First-principles data

We ran r²SCAN on HSE06 geometries on the Re_Al defect in wurtzite AlN (charge -1, spin 5/2, about C3v symmetry, nucleus: Al with 4 N at 1.89 Å, 5.14 Å from the atom with the most spin) (remark: the isotropic part lacks core polarization) and found that its isotropic ²⁷Al HFCC is 2.58 MHz and its axial part b of the aluminum-27 hyperfine interaction (A∥ = A_iso + 2b) is 0.28 MHz.
We ran HSE06 on the N_O-Si_Al associate in theta-Al2O3 (charge +1, spin 1/2, on the Al site with 4 O at a mean 1.77 Å and the O site with 3 Al at a mean 1.79 Å, about C1 symmetry, nucleus: Al with 5 O at 1.87 to 2.00 Å and 1 N at 1.97 Å, 1.97 Å from the atom with the most spin) (remark: the isotropic part lacks core polarization) and found that its isotropic ²⁷Al HFCC is -22.6 MHz and its axial part b of the aluminum-27 hyperfine interaction (A∥ = A_iso + 2b) is 0.67 MHz.